Simulation summary

Y2NS (R3m) by r2SCAN meta-GGA → intrinsic resistivity at 300 K 58.7 μΩ·cm